We ran SG4 on monoclinic GeInRh<sub>8</sub>Sc<sub>4</sub>Zn<sub>2</sub> (space group #12) (remark: doubtful: it includes the strain energy of another functional's geometry) and found that its energy of mixing from Sc2Rh4ZnIn and Sc2Rh4ZnGe in the R-3m structure is -3.120 meV/atom.